Computed values

When a neutral Ni vacancy (next to 4 Co and 8 Ni) in MnCoNi6 in P4/mmm (32-atom cell) is calculated with PBEsol, the avg. 1NN radial relaxation around the defect (+ outward, − inward) is -0.034 Å and the largest displacement of a host atom is 0.037 Å.
We ran PET-OMat-S (machine-learned potential) on intermetallic CuAg7Cd4 in P-3m1 and found that its highest Gamma-point phonon wavenumber of the calculated cell is 235.3 cm-1.
We ran r2SCAN on the (100) face of stishovite (SiO2) in P4_2/mnm (6.3 Å film) and found that its electron affinity is 3.9 eV. In experiments on SiO2 (amorphous), the electron affinity is 0.9 eV (298 K).
We ran PW91 on the (100) face of potassium cobalt manganese arsenide (KCoMnAs2) in I-4m2 (7.6 Å film) (remark: doubtful: it includes the strain energy of another functional's geometry) and found that its γ_surf is 0.9 J/m2.
When Cd2HgSeTe2(010) surface in Imm2 (9.2 Å film) is calculated with r2SCAN, the calculated band gap is 1.3 eV.
When a 2D sheet of ScGe2SbS5 in P3m1 (1 layer) is calculated with r2SCAN (remark: doubtful), the ionization potential (IP) is 6.6 eV.
We ran MACE-MPA-0 (machine-learned potential) on lithium gallium tantalum sulfide (LiGaTaS4) in Imma and found that its isotropic shear modulus μ (Hill approximation) is 20.54 GPa, its VRH Young's modulus is 54.34 GPa and its highest Gamma-point phonon wavenumber of the calculated cell is 358.7 cm-1.
We ran PBEsol on a neutral vacancy on the C sublattice in Ge3Si2C in P3m1 (24-atom cell) and found that its density of states within about 0.4 eV of the Fermi energy is 0.265 states/eV per atom.
We ran PBEsol on Ga3PAs2 in P6_3mc and found that its cell volume per atom is 22 Å3/atom.
When ferroelectric LiTaO3(11-20) surface in R3c (5.2 Å film) is calculated with r2SCAN, the electron affinity is 2.2 eV.
We ran r2SCAN on Pb on the Na site in sodium iron oxide (NaFeO2) in C2/m (1 in 8) (remark: doubtful: it includes the strain energy of another functional's geometry) and found that its ΔE_sub is 2.9 eV.
When Si on the Bi site (site 3 of 4) in Bi4Se3Te3 in Cm (1 in 12) is calculated with HSE06, the calculated energy gap between occupied and unoccupied states is 0.000 eV.
When indium aluminum nitride (InAlN2) in Pmn2_1 is calculated with PBEsol (remark: doubtful), the static dielectric constant κ is 11.
We ran r2SCAN on hexagonal GeO2(0001) surface (5.6 Å film) and found that its electron affinity is 5.8 eV.
We ran r2SCAN+D3(BJ) on a 2D sheet of tin fluoride (SnF4) in I4/mmm (2 layers) and found that its cleavage energy Ecl is 0.5 J/m2.
We ran PBEsol on Co(111) surface in Fm-3m (12.0 Å film) and found that its workfunction is 5.2 eV. In experiments on Co (fcc, Fm-3m), the work function is 5 eV.
When Y2Sc2AlInN6 in C2 is calculated with mBJ, the hole conductivity effective mass (directional harmonic mean) is 0.655 mₑ.
When intermetallic NiCu5 in C2/m is calculated with r2SCAN (remark: doubtful: it includes the strain energy of another functional's geometry), the formation energy per atom is 0.0 eV per atom.
When the (001) surface of LaNbO4 in I41/a (11.7 Å film) is calculated with PBEsol, the γ_surf is 0.8 J/m2.
We ran PBE0@PBE on the (010) face of strontium magnesium fluoride (SrMgF4) in Cmc2_1 (22.1 Å film) and found that its calculated minimum direct band gap is 9.238 eV.
We ran PBEsol on intermetallic RuIrZnSn in P4mm and found that its formation energy per atom is -0.1 eV per atom.
We ran EAM (force field) on L12-ordered AgAu3 and found that its ΔH_mix from the Fm-3m end members Au and Ag is -3.974 meV per atom.
When a neutral Y self-interstitial in hcp Y in P6_3/mmc (36-atom cell, from the pure elements) is calculated with LDA (remark: doubtful: it includes the strain energy of another functional's geometry), the energy of formation is 1.4 eV.
We ran PBEsol on N on the H site (next to 2 Ga, 2 H and 1 Zr) in zirconium gallium hydride (ZrGaH3) in C2/c (1 in 18) and found that its lattice parameter a is 3.458 Å, its unit cell dimension b is 11.01 Å, its length of lattice vector c is 5.640 Å, its mean distance between the dopant and its 5 nearest neighbours is 2.260 Å and its ΔV/V (per-atom volumes) is 5.354 %.